{"compound": "NaCl-type zirconium monoarsenide", "system": "r2SCAN structure", "method": "r2SCAN + SOC", "remark": "the lattice has imaginary phonons at 295 K in one or more functionals", "areal ballistic conductance for transport normal to the (001) plane [×10¹⁵ S/m²]": 0.638, "areal ballistic conductance for transport normal to the (110) plane [×10¹⁵ S/m²]": 0.731, "areal ballistic conductance for transport normal to the (111) plane [×10¹⁵ S/m²]": 0.776}
{"compound": "C15 HfNi2", "space_group": "Fd-3m", "system": "r2SCAN structure", "method": "LAK", "areal ballistic conductance for transport normal to the (001) plane [×10¹⁵ S/m²]": 0.397, "areal ballistic conductance for transport normal to the (110) plane [×10¹⁵ S/m²]": 0.414, "areal ballistic conductance for transport normal to the (111) plane [×10¹⁵ S/m²]": 0.429}
{"compound": "LaPd2Ga3", "space_group": "P6/mmm", "system": "r2SCAN structure", "method": "PBEsol", "areal ballistic conductance for transport normal to the (0001) plane [×10¹⁵ S/m²]": 0.446, "areal ballistic conductance for transport normal to the (10-10) plane [×10¹⁵ S/m²]": 0.637, "areal ballistic conductance for transport normal to the (11-20) plane [×10¹⁵ S/m²]": 0.653, "areal ballistic conductance for transport normal to the (10-11) plane [×10¹⁵ S/m²]": 0.605}
{"compound": "Zr2Sb", "space_group": "I4/mmm", "system": "r2SCAN structure", "method": "r2SCAN", "areal ballistic conductance for transport normal to the (001) plane [×10¹⁵ S/m²]": 0.271, "areal ballistic conductance for transport normal to the (100) plane [×10¹⁵ S/m²]": 0.511, "areal ballistic conductance for transport normal to the (110) plane [×10¹⁵ S/m²]": 0.461, "areal ballistic conductance for transport normal to the (101) plane [×10¹⁵ S/m²]": 0.502, "areal ballistic conductance for transport normal to the (111) plane [×10¹⁵ S/m²]": 0.459}
{"compound": "pentamagnesium digallide", "space_group": "Ibam", "system": "r2SCAN structure, axes c < a < b", "method": "r2SCAN", "areal ballistic conductance for transport normal to the (111) plane [×10¹⁵ S/m²]": 0.480}
{"compound": "Nb3Au2", "space_group": "I4/mmm", "system": "r2SCAN structure", "method": "HSE06", "areal ballistic conductance for transport normal to the (001) plane [×10¹⁵ S/m²]": 0.427, "areal ballistic conductance for transport normal to the (100) plane [×10¹⁵ S/m²]": 0.632, "areal ballistic conductance for transport normal to the (110) plane [×10¹⁵ S/m²]": 0.622, "areal ballistic conductance for transport normal to the (101) plane [×10¹⁵ S/m²]": 0.626, "areal ballistic conductance for transport normal to the (111) plane [×10¹⁵ S/m²]": 0.620}
{"compound": "pyrite-type copper disulfide", "system": "r2SCAN structure", "method": "PBEsol", "areal ballistic conductance for transport normal to the (001) plane [×10¹⁵ S/m²]": 0.546, "areal ballistic conductance for transport normal to the (110) plane [×10¹⁵ S/m²]": 0.579, "areal ballistic conductance for transport normal to the (111) plane [×10¹⁵ S/m²]": 0.608}
{"compound": "SrAu2Ga2", "space_group": "P4/nmm", "system": "r2SCAN structure", "method": "PBEsol", "areal ballistic conductance for transport normal to the (001) plane [×10¹⁵ S/m²]": 0.310, "areal ballistic conductance for transport normal to the (100) plane [×10¹⁵ S/m²]": 0.655, "areal ballistic conductance for transport normal to the (110) plane [×10¹⁵ S/m²]": 0.616, "areal ballistic conductance for transport normal to the (101) plane [×10¹⁵ S/m²]": 0.627, "areal ballistic conductance for transport normal to the (111) plane [×10¹⁵ S/m²]": 0.602}
{"compound": "Lu2Pt", "space_group": "Pnma", "system": "r2SCAN structure, axes b < a < c", "method": "r2SCAN", "areal ballistic conductance for transport normal to the (001) plane [×10¹⁵ S/m²]": 0.343, "areal ballistic conductance for transport normal to the (100) plane [×10¹⁵ S/m²]": 0.230, "areal ballistic conductance for transport normal to the (010) plane [×10¹⁵ S/m²]": 0.434, "areal ballistic conductance for transport normal to the (110) plane [×10¹⁵ S/m²]": 0.383, "areal ballistic conductance for transport normal to the (101) plane [×10¹⁵ S/m²]": 0.272, "areal ballistic conductance for transport normal to the (011) plane [×10¹⁵ S/m²]": 0.406}
{"compound": "MnP-type PtGe", "space_group": "Pnma", "system": "r2SCAN structure, axes b < a < c", "method": "PBEsol", "areal ballistic conductance for transport normal to the (001) plane [×10¹⁵ S/m²]": 0.385, "areal ballistic conductance for transport normal to the (100) plane [×10¹⁵ S/m²]": 0.373, "areal ballistic conductance for transport normal to the (010) plane [×10¹⁵ S/m²]": 0.436, "areal ballistic conductance for transport normal to the (110) plane [×10¹⁵ S/m²]": 0.433, "areal ballistic conductance for transport normal to the (101) plane [×10¹⁵ S/m²]": 0.395, "areal ballistic conductance for transport normal to the (011) plane [×10¹⁵ S/m²]": 0.430}
{"compound": "Sc3Ni2Si3", "space_group": "Cmcm", "system": "r2SCAN structure, axes a < b < c", "method": "r2SCAN", "areal ballistic conductance for transport normal to the (001) plane [×10¹⁵ S/m²]": 0.200, "areal ballistic conductance for transport normal to the (100) plane [×10¹⁵ S/m²]": 0.300, "areal ballistic conductance for transport normal to the (010) plane [×10¹⁵ S/m²]": 0.294, "areal ballistic conductance for transport normal to the (110) plane [×10¹⁵ S/m²]": 0.302, "areal ballistic conductance for transport normal to the (101) plane [×10¹⁵ S/m²]": 0.293, "areal ballistic conductance for transport normal to the (011) plane [×10¹⁵ S/m²]": 0.266}
{"compound": "B19 MoRh", "space_group": "Pmma", "method": "PBEsol", "remark": "not checked against measurements; the lattice has imaginary phonons at 295 K in one or more functionals", "areal ballistic conductance for transport normal to the (111) plane [×10¹⁵ S/m²]": 1.26, "direction-averaged specific Sharvin conductance [×10¹⁵ S/m²]": 1.19}